First-principles data

Within DFT (PBEsol), MgCdSSe (P3m1) ((0001) in-plane biaxial strain of -0.5%) is found to have an energy relative to the unstrained cell of 0.417 meV/atom and a mean in-plane stress, positive in tension of -0.435 GPa.

Sr₄Zn₂SbAsBi₂ (Cm) was studied in DFT (r2SCAN), where its hole mass (harmonic mean over directions) equals 0.148 m_e and its highest zone-centre vibration of the computed cell equals 218.8 cm⁻¹.

Na₃AgCl₃Br (Pm3̄m) was studied in r2SCAN-L, where its energy of mixing from Na4Cl3Br and Ag4Cl3Br in the Pm-3m structure equals 6.803 meV/atom.

Within MACE-MPA-0 (machine-learned potential), Ti₆AgSn₂ (P6̄2m) is found to have a formation energy of -0.12 eV per atom.

WMoSi2C4 (P3m1) was studied in PET-OMat-S (machine-learned potential), where its elastic constant C44 equals 37.98 GPa, its Poisson's ratio (Hill average) equals 0.350, its longitudinal speed of sound in a polycrystal equals 6.710 km/s, its transverse speed of sound in a polycrystal equals 3.226 km/s and its elastic Debye temperature equals 476.9 K.

Within DFT (PBEsol), Cu₂Pb₃GeAs₆ (P1) is found to have a density of states within about 0.4 eV of the Fermi level of 0.251 states/eV per atom, a highest zone-centre vibration of the computed cell of 248.4 cm⁻¹ and an energy of mixing from CuGe2As3 and CuPb2As3 in the Cc structure of 11.13 meV/atom.

zirconium disilicide (I4/mmm) was studied in DFT (PBEsol), where its density of states within about 0.2 eV of the Fermi level equals 0.763 states/eV per atom, its mean Fermi velocity equals 4.834 10⁵ m/s, its Drude plasma energy (mean over directions) equals 6.255 eV, its Drude plasma energy (in the basal plane) equals 6.409 eV, its Drude plasma energy (along c) equals 5.937 eV and its resistivity times mean free path, ρλ (mean over directions) equals 7.696 10⁻¹⁶ Ω m².

Within TM, Ca₂PtSe (P4/mmm) is found to have a formation energy of -1.19 eV per atom.

CsAuHgTe₂ (Cmme) was studied in DFT (r2SCAN), where its lowest optical phonon at the zone centre (negative if imaginary) equals 20.49 cm⁻¹.

CuAgHgSiTe₄ (I4̄) was studied in hybrid DFT (HSE06), where its formation energy equals -0.22 eV per atom.

CoNiAgIr (Pmm2) (uniaxial strain ε = +0.5% along [010]) was studied in hybrid DFT (HSE06), where its theoretical band gap equals 0.00 eV.

NaGaSe₂ (I4̄2d) was studied in DFT (r2SCAN), where its mean electron effective mass equals 0.24 electron masses.

tantalum nitride (P6̄2m) ((0001) in-plane biaxial strain of +0.8%) was studied in PET-OMat-S (machine-learned potential), where its energy relative to the unstrained cell equals 2.969 meV/atom and its mean in-plane stress, positive in tension equals 5.043 GPa.

AuPt₂ (P3̄m1) was studied in DFT (PBEsol), where its elastic constant C13 equals 190.4 GPa, its elastic constant C33 equals 336.7 GPa, its elastic constant C44 equals 31.92 GPa, its Poisson's ratio (Hill average) equals 0.400, its longitudinal speed of sound in a polycrystal equals 3.908 km/s and its transverse speed of sound in a polycrystal equals 1.595 km/s.

Within HSE12s, HfZr5N2 (C2) is found to have a theoretical band gap of 0.00 eV.

Within r2SCAN+D3(BJ), BeZnIBr₃ (P1) (remark: doubtful) is found to have a hole mass (harmonic mean over directions) of 1.865 m_e.